PBEsol run on Ca4In2Ga2PN3 (space group I4mm) finished: energy of mixing from Ca2InGaN2 and Ca2InGaP2 in the P4mm structure = 68.02 meV/atom